First-principles data

1. adsorbate-free Ni(111) surface, ordered monolayer of the phosphonic acid C12H11O3P (R-PO(OH)2 → RPO3H* + ½ H2, R = biphenyl-4-yl), 4.81 × 10¹⁴ molecules/cm², 2 per cell: optB88-vdW on rev-vdW-DF2 geometries (remark: not checked against measurements; noisy by about 0.05 eV) substrate workfunction (WF) before SAM deposition 5.39 eV